Simulation summary

Within PBEsol+SOC, HfFeRhAl (F4̄3m) is found to have a density of states within about 0.2 eV of the Fermi energy of 0.107 states/eV per atom.
The (0001) surface of La2Pt6Zn (P-3m1) (6.1 Å film) was studied in DFT-PBEsol, where its density of states within about 0.2 eV of the Fermi energy equals 0.337 states/eV per atom.
Within DFT (r2SCAN), the (010) surface of Rh5Sn (Cmmm) (11.6 Å film) is found to have a density of states within about 0.2 eV of the Fermi energy of 1.231 states/eV per atom.
Within r²SCAN+rVV10, Ca3CuN2O (P4/mmm) is found to have a density of states within about 0.2 eV of the Fermi energy of 0.534 states/eV per atom.